Calculations on MgLaScIn (No. 216) with PBEsol yield an intrinsic resistivity at 300 K of 60.8 μΩ cm.